Calculated properties

At the transition-state theory on HSE06-D3(BJ)//r²SCAN+rVV10 (no better than guessing on published processes) level, the initial uptake of Si2H6 with no inhibitor on Si(110), with one H on each top Si atom versus amorphous SiO2 with 4.1 OH per nm² (partial pressure of the precursor: 10 Pa) (remark: r2SCAN+rVV10 missed its lab check on sticking probabilities; first steps on ideal surfaces, not a film's selectivity; one patch of a glass that a learned potential made; the slab has a lower form; this approach missed its lab check on selectivity) shows a log10 of the uptake rate on H-terminated Si(110) over that on SiO2 (400 °C) of -6.8, a log10 of the uptake rate on H-terminated Si(110) over that on SiO2 (500 °C) of -5.8 and a log10 of the uptake rate on H-terminated Si(110) over that on SiO2 (600 °C) of -5.0.